Computed values

[r2SCAN] m-HfO₂, Ta_Hf–S_O, charge state +1, at the O site coordinated by 3 Hf at 2.04–2.14 Å (remark: such values missed their lab check): initial-state O 1s core-level binding energy shift relative to the pristine crystal, averaged over 2 atoms at 3.4 Å from the defect center (lower value of 2 inequivalent site types at that distance) = 0.13 eV, initial-state O 1s core-level binding energy shift relative to the pristine crystal for an atom 3.4 Å from the defect center (higher value of 2 inequivalent site types at that distance) = 0.21 eV, oxygen 1s initial-state core-level shift (CLS) in binding energy with respect to the pristine crystal, for the one atom with the lower value among 2 inequivalent types 3.8 Å from the center of the defect = 0.06 eV, initial-state O 1s core-level binding energy shift relative to the pristine crystal for an atom 3.8 Å from the defect center (higher value of 2 inequivalent site types at that distance) = 0.22 eV, O 1s XPS binding energy shift from the pristine host (initial-state approximation, one atom 4.9 Å away from the defect center) = 0.33 eV